DFT results

1. Ba₂ScP₂ in C2/c, selenium incorporated on the phosphorus sublattice, 1/12 substitution: r2SCAN meta-GGA substitution energy E_sub -0.54 eV